First-principles data

CoSi2 in Fm-3m, interstitial Hf / r²SCAN / relaxation volume in a 192-site supercell: 21.0 Å^3 / distance from the point-defect atom to the closest silicon atom: 2.54 Å / Bader net charge of the hafnium atom forming the defect: 1.36 e
α-quartz O2Si in #154, V_O-Al_Si, 0 charge state, S = 1/2, symmetry close to C1 / HSE06 (remark: this charge is never the stable one) / net spin magnetization summed over all Al sites: 0.16 electrons / net spin magnetization summed over all O sites: 0.27 electrons / net spin magnetization summed over all Si sites: 0.57 electrons
rutile SnO2 in P42/mnm, In on Sn's site, charge -1, atom: Sn with 6 O at 2.03 to 2.08 Å, 3.2 Å from the defect / PBEsol ΔSCF on r2SCAN geometries (remark: such values missed their lab check, which had only other elements) / change in tin 3d binding energy from its perfect-crystal value: -0.48 eV
orthorhombic HfO2 in #29, C_i diffusion, path: the lowest for long-range travel along one line, charge +4 / GGA-PBEsol (remark: not checked against measurements) / activation barrier for hopping: 0.72 eV